Simulation summary

We ran HSEsol on Hf₆Zn₄InPb [No. 139] ((001) biaxial strain, ε = +1%) and found that its theoretical band gap is 0.0 eV.

We ran PBEsol on CsRb₂Ag₃As₂ [No. 166] ((0001) biaxial strain, ε = -1.5%) and found that its hole mass (harmonic mean over directions) is 0.482 m_e, its energy relative to the unstrained cell is 1.807 meV/atom and its mean in-plane stress, positive in tension is -0.619 GPa.

We ran SCAN on KAgCl₃ [No. 167] ((0001) biaxial strain, ε = +1.6%) and found that its density of states within about 0.2 eV of the Fermi level is 0.275 states/eV per atom.

When CeFe₂In₃ [No. 191] is calculated with LDA (remark: doubtful), the density of states within about 0.4 eV of the Fermi level is 2.067 states/eV per atom and the largest spin moment on one atom is 2.064 μB.

When Pb2Sn2HgS5 [Cm] (+1% biaxial strain in the (001) plane) is calculated with r2SCAN, the mean electron effective mass is 0.33 m_e.

We ran SevenNet-l3i5 (machine-learned potential) on AgPtCuAl₅ [No. 99] (-1.5% [001] uniaxial strain) and found that its energy relative to the unstrained cell is 0.673 meV/atom and its uniaxial stress, positive in tension is -0.929 GPa.

When Lu₄CTe₃ [No. 65] is calculated with v2-sregTM, the density of states within about 0.2 eV of the Fermi level is 0.340 states/eV per atom.

We ran MACE-MPA-0 (machine-learned potential) on Ba₃FeSn₂O₉ [No. 164] (under 2.5 GPa pressure) and found that its volume is 14 Å³/atom.